We ran HSE06+D3 on a two-dimensional structure of MgPSe3 (#148) (3-layer) and found that its mean distance to the nearest neighbour is 2.293 Å, its height between the outermost atoms is 16.99 Å and its mean spacing of the layers is 6.787 Å. We ran DFT-r2SCAN on Ag3CuZn12 (#123) and found that its lattice constant a is 3.873 Å and its lattice constant c is 15.35 Å. When L12 Rh3Ti is calculated with DFT (LDA), the density of states within about 0.4 eV of the Fermi level is 0.917 states/eV per atom. When NiSc6Zn5 (#65) is calculated with HISS, the density of states within about 0.4 eV of the Fermi level is 0.456 states/eV per atom. When As substituting for Si (AsSi) (site 9 of 10) in GeSi10Sn (#156) (1-in-40 replacement) is calculated with GFN1-xTB (tight binding), the computed gap between filled and empty levels is 0.000 eV. We ran HSE06+D3(BJ) on Sn substituting for Ta (SnTa) in 2H-S2Ta (#194) (1-in-8 replacement) (remark: doubtful: the cells may differ in a second way, such as a distortion that only some of them made, so their differences needn't come from the stated change) and found that its density of states within about 0.4 eV of the Fermi level is 0.313 states/eV per atom. We ran r2SCAN-L on Se substituting for P (SeP) in BaCu4P2 (#12) (1-in-10 replacement) and found that its density of states within about 0.4 eV of the Fermi level is 0.327 states/eV per atom. When Sb substituting for Zn (SbZn) in MgS2Zn (#115) (1-in-8 replacement) is calculated with DFT-PBEsol, the net spin moment of the cell is 1 μB and the largest spin moment on one atom is 0.267 μB. When the Ag3Sc2(110) surface (#139) (7.4 Å thick layer) is calculated with DFT (LDA), the work function is 4.12 eV. We ran DFT-PBEsol on Pt4Ag2Se3S3 (P3m1) and found that its bulk modulus is 73 GPa. When Sc6Ru4Ir (Imm2) is calculated with DFT-r2SCAN, the density is 7.390 g/cm³, the mean distance to the nearest neighbour is 2.721 Å, the lattice constant a is 4.544 Å, the lattice constant b is 6.365 Å, the lattice constant c is 13.46 Å and the mean distance from Ir to its 8 nearest neighbours is 2.770 Å. When BaSrCa6Se8 (Imm2) is calculated with DFT-PBEsol, the hole mass (harmonic mean over directions) is 0.409 m_e and the energy of mixing from BaCa3Se4 and SrCa3Se4 in the Imma structure is 3.818 meV/atom. When Br6Fr2Pd (#225) is calculated with DFT-PBEsol, the volume is 34.3 Å³/atom. When Mg2Mn2Se3Te (#42) is calculated with WC (remark: not the ground state), the net moment is 1.25 μB/atom. When a neutral Ni-site vacancy (VNi) (next to 4 Fe and 8 Ni) in FeMnNi6 (#123) (supercell of 32 atoms) is calculated with PBEsol+DMFT, the largest lasting moment of a d shell in the paramagnet is 3.428 μB and the largest instantaneous moment of a d shell is 3.610 μB. We ran HSE12s on the (110) surface of MgAg2Cu (Fm-3m) (6.7 Å film) (remark: doubtful: it includes the strain energy of another functional's geometry) and found that its surface energy is 0.90 J/m2.